Formula; Symmetry; System; lab value; Theory; Remark; Result
lithium tantalate; P-1, no. 2; -; LiTaO3 (R3c): static permittivity 45 (single crystal); r2SCAN meta-GGA; -; εs 13
GaNaO4Sn; I-4, no. 82; -; -; revTPSS; doubtful: it includes the strain energy of another functional's geometry; enthalpy of formation -1.6 eV/atom
AlIn3P3Sb; Pm; +1.2% uniaxial strain along [100]; -; DFT (PBEsol); -; mean atomic volume 26 Å3/atom
InSn; P4/mmm; +2% uniaxial strain along [100]; -; optB88-vdW; "doubtful: the k-mesh, or the interpolation on it, may be too coarse; without LO-TO splitting"; highest optical phonon frequency at Γ 84 cm-1
Cd3Co2Ni; P4/mmm, no. 123; on the lattice of NiCo2Al3; -; PET-OMat-S (machine-learned potential); -; lowest ω_opt(Γ) (< 0 if imaginary) 148.7 cm-1
NiAs-type niobium monosulfide; -; +3% biaxial strain in the (10-10) plane; -; vdW-DF3-opt1; -; lowest ω_opt(Γ) (< 0 if imaginary) 121.0 cm-1
Ca2Cu3; Immm, no. 71; -; -; DFT (PBEsol); -; enthalpy of formation -0.1 eV/atom
NNbZr2; P6_3/mmc, no. 194; -; -; DFT (PBEsol); -; mean atomic volume 16 Å3/atom
Mg4CdZnO6; C2/m; -; -; CAM-B3LYP; -; theoretical bandgap energy 7.5 eV
tantalum tetrafluoride; Fmmm, no. 69; -; -; rVV10; doubtful: it relaxed to a cell whose proportions differ from the given one's by over 8%; mean atomic volume 13 Å3/atom
spinel magnesium orthogermanate; -; -; a = 8.225 Å (spinel), density 4.389 g/cm³ (spinel, single crystal, 298 K); DFT (PBEsol); -; "unit cell dimension a 8.260 angstrom; D_calc 4.366 g/cm3; average nearest-neighbour interatomic distance 1.868 angstrom; shortest Mg–neighbor distance in the first coordination shell 2.064 angstrom; longest Mg–X distance (X = first-shell neighbor) 2.064 angstrom"
Pt2CoNi; C2/m; -; -; PBEsol+DMFT; -; "largest local d moment surviving at long times in the paramagnet 1.646 μ_B; instantaneous d-shell moment (maximum over sites) 1.910 μ_B; quasi-particle mass in units of the bare band mass 3.620"
B4NbNi; Cmmm, no. 65; -; -; PET-OMat-S (machine-learned potential); without LO-TO splitting; highest optical phonon frequency at Γ 1022 cm-1
YZrAs; P4/nmm; -; -; HSE06 hybrid DFT; -; B0 99 GPa
Zr3NbN4; Pmm2; -; -; DFT (PBEsol); -; "electron-phonon coupling constant λ 0.426; electronic MFP λe (T = 300 K) 6.402 nm"
wurtzite-derived zinc silicon nitride; -; -0.5% biaxial strain in the (001) plane; -; r2SCAN meta-GGA; -; mean atomic volume 10 Å3/atom